Computed values

Co at the Σ11 (332)[1-10] symmetric tilt grain boundary in fcc Cu, most stable site, one solute atom per 1.20 nm² / r²SCAN / nearest Cu neighbor distance of the Co solute 2.49 angstrom / QTAIM charge of the Co solute 0.19 e / Hirshfeld-partitioned magnetic moment of solute Co 1.84 μ_B / Voronoi cell volume of the Co solute 11.5 Å³
Co at the Ta-terminated Cu(111)/B1-TaN(111) coincidence interface, most favorable segregation site, 1 solute per 0.72 nm², supercell with 13:9 surface cells, rotation angle 13.9°, in-plane strains in TaN of -2.3% and -2.3% / r²SCAN (remark: an idealized interface, with no sites tried inside the TaN; the partner has distorted) / nearest Cu neighbor distance of the Co solute 2.40 angstrom / nearest Ta neighbor distance of the Co solute 2.57 angstrom / QTAIM charge of the Co solute -0.16 e / Hirshfeld-partitioned magnetic moment of solute Co 1.67 μ_B / Voronoi cell volume of the Co solute 12.5 Å³